DFT results

formula, case, functional, remark, segregation energy from the film's middle (negative if favorable) [eV per Y]
freestanding (1̄11)-oriented monoclinic HfO₂ (P21/c) thin film with a thickness of 6 cation layers, "bare, doped with 1 Y for Hf and 1 interstitial H per 44 Å² cell, dopants in the second cation layer", LDA on r²SCAN+rVV10 geometries, the same calculation in r2SCAN+rVV10 missed its lab check, 0.003
freestanding (1̄11)-oriented monoclinic ZrO₂ (P21/c) thin film with a thickness of 6 cation layers, "clean surfaces, 2 Y substituting for Zr and 1 O vacancy per 44 Å² cell, dopants in the subsurface (second) cation layer", r²SCAN+rVV10, this method missed its lab check, -0.295
a free-standing (001) film of 6 cation layers cut from polar orthorhombic (Pca21) Hf0.5Zr0.5O2, "polar axis c, Hf and Zr in alternate planes, 1×2 cell, with 2 × (OH⁻ added on the positive face and H⁺ added on the negative face), doped with 2 Y for Hf and 1 O vacancy per 53 Å² cell, dopants in the outermost cation layer at the polarization's positive face", one-shot HSE06 on r²SCAN+rVV10 orbitals and geometries, the same calculation in r2SCAN+rVV10 missed its lab check; includes a lasting rearrangement of the host; the doped film is only metastable with the dopants in the middle; includes a lasting rearrangement of the host with the dopants in the middle, -0.233